With DFT (PBE), we obtain for Ag4CTe6O in P-62m a formation energy from the elements of 0.2 eV per atom.
With SevenNet-l3i5 (machine-learned potential), we obtain for LuIn2GaO6 in R3 a formation energy from the elements of -2.1 eV per atom.
Calculations on GeHfO3 in Amm2, orthorhombic with DFT (PBE) (remark: doubtful) yield a formation energy from the elements of -2.4 eV per atom.
Calculations on ZnSeO4 in P2/c, monoclinic with DFT (PBEsol) (remark: doubtful: it includes the strain energy of another functional's geometry) yield a formation energy from the elements of -0.7 eV per atom. Experimentally, ZnSeO4 (phase not stated) has a formation enthalpy of -674 kJ/mol.
With DFT (PBE), we obtain for TiNb2N3 in P-3m1 (remark: doubtful: it includes the strain energy of another functional's geometry) a formation energy from the elements of -1.2 eV per atom.
With DFT (r2SCAN), we obtain for BiMg2Cl in R3m, rhombohedral (remark: doubtful: it includes the strain energy of another functional's geometry) a formation energy from the elements of -0.7 eV per atom.
With PET-OMat-S (machine-learned potential), we obtain for SnLi2BaSe4 in I-42m, tetragonal a formation energy from the elements of -1.2 eV per atom.
Calculations on Al3TiN4 in P-43m, cubic with DFT (PBE) yield a formation energy from the elements of -1.2 eV per atom.
Calculations on NiTiTe4 in P2/m, monoclinic with BLYP (remark: doubtful: it includes the strain energy of another functional's geometry) yield a formation energy from the elements of -0.2 eV per atom.
Calculations on NiCo in Pm-3m, cubic with DFT (PBEsol) yield a formation energy from the elements of 0.2 eV per atom.
With DFT (LDA), we obtain for insoluble anhydrite (CaSO4) a formation energy from the elements of -2.5 eV per atom. Measurements on it find a formation enthalpy of -1425.2 kJ/mol, or -2.4619 eV/atom (single crystal, 298 K).
Calculations on NiAgAsI in R3m, rhombohedral with PET-OMat-S (machine-learned potential) yield a formation energy from the elements of 0.0 eV per atom.
With PET-OMAD-S (machine-learned potential), we obtain for ScHf2Nb in Pmm2 a formation energy from the elements of 0.1 eV per atom.
With DFT (PBEsol), we obtain for WPb2TeO8 in I-4, tetragonal a formation energy from the elements of -1.5 eV per atom.
With DFT (PBE), we obtain for GeC4 in R3m, rhombohedral a formation energy from the elements of 0.8 eV per atom.
Calculations on CuPt-ordered In0.5Al0.5P in R3m, rhombohedral with PET-OMat-S (machine-learned potential) yield a formation energy from the elements of -0.4 eV per atom.
Calculations on Fe6GeAs in R-3m, rhombohedral with PET-OMat-S (machine-learned potential) yield a formation energy from the elements of -0.1 eV per atom.
Calculations on WTi3Si2Ta2 in Pm with revTPSS (remark: doubtful: it includes the strain energy of another functional's geometry) yield a formation energy from the elements of -0.2 eV per atom.
With DFT (LDA), we obtain for Ge3C in P-4m2 a formation energy from the elements of 0.5 eV per atom.
Calculations on AuCaAs in P63/mmc, hexagonal with MACE-MPA-0 (machine-learned potential) yield a formation energy from the elements of -0.9 eV per atom.
With MACE-MPA-0 (machine-learned potential), we obtain for SnC7 in Pmm2, orthorhombic a formation energy from the elements of 1.0 eV per atom.
Calculations on A15 PtMo3 in Pm-3n, cubic with optB88-vdW (remark: doubtful: it includes the strain energy of another functional's geometry) yield a formation energy from the elements of -0.1 eV per atom.
With DFT (r2SCAN), we obtain for BaPb3Al2Nb2O12 in I4mm a formation energy from the elements of -2.6 eV per atom.
With revPBE, we obtain for ordered Ba0.5Sr0.5ZrO3 in Amm2, orthorhombic (initial space group Cm) (remark: doubtful: it includes the strain energy of another functional's geometry) a formation energy from the elements of -3.1 eV per atom.
Calculations on SnZnCdO4 in Pmma, orthorhombic with MACE-MPA-0+D3(BJ) (machine-learned potential) yield a formation energy from the elements of -1.6 eV per atom.
With rSCAN, we obtain for B3AlN2Sb2 in P3m1, trigonal (remark: doubtful: it includes the strain energy of another functional's geometry) a formation energy from the elements of 0.3 eV per atom.
Calculations on NiFe5Te6 in P-3m1, trigonal with DFT (r2SCAN) (remark: doubtful: it includes the strain energy of another functional's geometry) yield a formation energy from the elements of 0.1 eV per atom.
With DFT (LDA), we obtain for Ni2Pt in P21/m, monoclinic (FM state) a formation energy from the elements of 0.0 eV per atom.
Calculations on VIr2TaO8 in Cmm2 with DFT (PBEsol) yield a formation energy from the elements of -1.8 eV per atom.
Calculations on Mo4SSe4Te3 in P3m1 with PBE+D3(BJ) yield a formation energy from the elements of -0.5 eV per atom.
With MACE-MPA-0 (machine-learned potential), we obtain for Pb3S2Se in P-3m1 a formation energy from the elements of -0.6 eV per atom.
Calculations on PbLi2TeO6 in R3, rhombohedral with SevenNet-l3i5 (machine-learned potential) yield a formation energy from the elements of -1.3 eV per atom.